Simulation summary

K3Na2I3Br2 in I4/mmm by r2SCAN+rVV10 → electron DOS mass m_de 0.40 m0, N_c at 300 K 6.3e+18 per cm³, splitting between the lowest and second-lowest conduction bands 0.85 eV, hole effective mass 3.2 m0, density-of-states mass m_d* for holes 5.6 m0, effective density of states for holes at T = 300 K 3.4e+20 per cm³
TiVB4 in Immm, orthorhombic by r2SCAN meta-GGA (remark: metallic, and in good metals electrons carry most of the heat) → electronic part of the thermal conductivity at 300 K derived from the electrical resistivity via the W–F law 98 W/(m·K), Pugh's ductility index (B/G) 1.05, longitudinal sound velocity 11.4 km/s, S-wave velocity V_S 7.37 km/s, v_m 8.09 km/s, T_D 1198 K, theoretical minimum κ_L 3.6 W/(m·K)